Calculated properties

## CoGaIrSc(110) slab (F-43m, no. 216), 6.4 Å thick film
PBEsol results
density of states within about 0.2 eV of the Fermi level: 0.658 states/eV per atom

## Ag2Nb3(110) slab (I4/mmm, no. 139), 7.1 Å thick film
HISS results
density of states within about 0.2 eV of the Fermi level: 0.540 states/eV per atom

## AuNiSr3 (C2/m, no. 12)
r²SCAN results
density of states within about 0.2 eV of the Fermi level: 0.871 states/eV per atom

## Al2LaY(110) slab (P4/mmm, no. 123), 15.5 Å thick film
LDA results
density of states within about 0.2 eV of the Fermi level: 0.547 states/eV per atom